Simulation summary

Q: What does r2SCAN+U give for KScPuBr6 (P-31c)?
A: The absolute value of the nuclear quadrupole coupling constant of scandium is 6.80 MHz, the highest Sc NQR frequency is 1.33 MHz, the bromine electric field gradient (Vzz) is -10.5 ×10²¹ V/m², the asymmetry parameter η of the Br EFG tensor is 0.83, the absolute value of the nuclear quadrupole coupling constant of bromine is 78.3 MHz and the highest Br NQR frequency is 43.3 MHz.